## Ca3MgC6 [Pm, no. 6]
DFT-PBEsol results
E_form: -0.04 eV/atom

## Sc3Zr3MnSb2 [P-62m]
DFT (r2SCAN) results
E_form: -0.58 eV/atom

## UWC2 [Pnma, no. 62]
MS-B86bl results
remark: doubtful: it includes the strain energy of another functional's geometry
E_form: -0.26 eV/atom

## MgScZnIn [F-43m, no. 216]
r2SCAN+SOC results
remark: doubtful: it includes the strain energy of another functional's geometry
E_form: -0.32 eV/atom

## CaPb2SnTeS3 [Pm, no. 6]
DFT-PBEsol results
E_form: -0.83 eV/atom

## Cu4Mg2SiGeSe3S5 [Cm, no. 8]
SCAN results
remark: doubtful: it includes the strain energy of another functional's geometry
E_form: -0.70 eV/atom

## Li2Mn2TiSe6 [P-31m]
MS1 results
remark: doubtful: it includes the strain energy of another functional's geometry
E_form: -0.95 eV/atom

## ullmannite-type IrBiSe
DFT (LDA) results
remark: doubtful: it includes the strain energy of another functional's geometry
E_form: -0.28 eV/atom

## Li3TiCo8Si4 [Pm-3m, no. 221]
PET-OMat-S (machine-learned potential) results
E_form: -0.51 eV/atom

## Zr3Ir [Pm-3n, no. 223]
BEEF-vdW results
E_form: -0.44 eV/atom

## Rb2PbO3 [Pnma, no. 62]
PBEsol+D3 results
remark: doubtful: it includes the strain energy of another functional's geometry
E_form: -1.38 eV/atom

## columbite-type stannic oxide
BEEF-vdW results
remark: doubtful: it includes the strain energy of another functional's geometry
E_form: -1.64 eV/atom
expt.: SnO2 (rutile, P42/mnm): formation enthalpy -138.8 kcal/mol

## Cu2HgGeTe4 [Pmn2_1, no. 31]
DFT-PBEsol results
E_form: -0.05 eV/atom

## Ti3Mn5 [Im-3m, no. 229]
optB88-vdW results
remark: doubtful: it includes the strain energy of another functional's geometry
E_form: -0.23 eV/atom

## LaAg3Sb2 [P-3m1]
mBEEF results
remark: doubtful: it includes the strain energy of another functional's geometry
E_form: -0.51 eV/atom

## Sc3HfCu2 [P4mm, no. 99]
DFT (r2SCAN) results
E_form: -0.12 eV/atom

## Sc2Cu2In [P4/mbm, no. 127]
hybrid DFT (HSE06) results
remark: doubtful: it includes the strain energy of another functional's geometry
E_form: -0.41 eV/atom

## TiAl3Ir4Co16 [P-43m, no. 215]
DFT (r2SCAN) results
remark: doubtful
E_form: -0.15 eV/atom

## CaLa2Ag6 [P6/mmm, no. 191]
hybrid DFT (HSE06) results
E_form: -0.26 eV/atom

## NbW2Se6 [Cm, no. 8]
PET-OMAD-S (machine-learned potential) results
remark: doubtful: it includes the strain energy of another functional's geometry
E_form: -0.70 eV/atom

## La6SbBi5 [C2/m, no. 12]
DFT (r2SCAN) results
E_form: -1.35 eV/atom

## Zr4Rh4SbAs3 [P-43m, no. 215]
DFT-PBEsol results
E_form: -1.02 eV/atom

## Zn5SeTe4 [I-4, no. 82]
PET-OMat-S+D3(BJ) (machine-learned potential) results
E_form: -0.44 eV/atom

## Ti5Pd3 [P4/mmm]
vdW-DF2 results
remark: doubtful: it includes the strain energy of another functional's geometry
E_form: -0.39 eV/atom